Calculated properties

- Zr2VTe6 [C2/m], sheet, 2 layers: r²SCAN+rVV10 vacuum work function 5.4 eV
- ZrAgAl [Cmcm], (001) surface, 10.8 Å film: GGA-PBEsol surface formation energy 1.6 J m⁻²
- Co6Ge4ScSi2 [P6/mmm, hexagonal]: GGA-PBEsol ΔHf -0.5 eV/atom
- FeIO6Rb [P312, trigonal]: vdW-DF-cx (remark: doubtful: it includes the strain energy of another functional's geometry) ΔHf -0.9 eV/atom
- ordered Si1.5Ge0.5C [Pmn2_1, orthorhombic]: PET-MAD-S 1.6 (machine-learned potential) K0 152 GPa
- (100) CoFeNi3 surface [I4mm, tetragonal], 6.1 Å thick film: r²SCAN mean nearest-neighbour distance 2.381 Å, z_max − z_min of the slab's atomic positions 4.776 Å, shortest interatomic contact 2.313 Å
- Mo2C [P-31m], (10-10) surface, 18.0 Å film: r²SCAN+SOC D(E) averaged from about 0.2 eV below to about 0.2 eV above EF 0.697 states/eV per atom
- Mo8V3 [C2/m, monoclinic], Cr replacing vanadium (site 2 of 2), sublattice concentration 1/9: r²SCAN+rVV10 D(E) averaged from about 0.4 eV below to about 0.4 eV above EF 0.538 states/eV per atom
- AlCu2Ti [P6_3/mmc, hexagonal]: GGA-PBEsol (remark: without LO-TO splitting) highest optical phonon frequency at Γ 358 1/cm
- Co4Fe, (0001) film, thickness ≈ 8 Å, indexed as {111} in the underlying cubic cell: WC vacuum work function 4.0 eV
- W2Mo [I4/mmm]: PBEsol+DMFT calculated electronic band gap 0.0 eV
- (010) MgSe4V2 surface [C2/m, monoclinic], 6.8 Å thick film: r²SCAN electron affinity 4.7 eV
- ZrAu2Al2 [P4/nmm]: r²SCAN D(E) averaged from about 0.2 eV below to about 0.2 eV above EF 0.392 states/eV per atom
- SbSeTe [C2/m, monoclinic]: mTASK (remark: doubtful) hole eff. mass (directional harmonic avg.) 0.402 m0
- (001) Bi2NaO6Ru surface [P2_1/c, monoclinic], 12.0 Å thick film: r²SCAN (remark: not the ground state) ionization potential (IP) 4.5 eV
- BaSe2S [P-421m], Rb substituting for Ba, 1 in 8: r²SCAN calculated largest eigenvalue gap in the neighborhood of the Fermi level 1.355 eV, calculated energy separation between the highest filled and lowest empty states 0.000 eV